Calculations on Co(111) [Fm-3m] with r2SCAN meta-GGA yield an E_ads(F) from r2SCAN of -0.787 eV. With r2SCAN meta-GGA, we obtain for Nb2Ru [P-3m1] an E_ads(F) from r2SCAN of -2.044 eV. With r2SCAN meta-GGA, we obtain for CrB-type ZrPt(010) (slab: large) an E_ads(F) from r2SCAN of -2.124 eV. With r2SCAN meta-GGA, we obtain for the (10-110) surface of Zr3Ta2C5 [R-3m] an E_ads(F) from r2SCAN of -1.377 eV. Calculations on NaTa3N5(010) [Cmcm] with r2SCAN meta-GGA yield an E_ads(F) from r2SCAN of -2.457 eV. With r2SCAN meta-GGA, we obtain for the (10-10) surface of Ti3GeN2 [P63/mmc] an E_ads(F) from r2SCAN of -1.99 eV. With r2SCAN meta-GGA, we obtain for Hf2ZrN(310) [C2/c] (slab: large) an E_ads(F) from r2SCAN of -3.407 eV. With r2SCAN meta-GGA, we obtain for SrCu4Ga2 [I4/mcm] (remark: −1.81 eV on another face) an E_ads(F) from r2SCAN of -2.783 eV.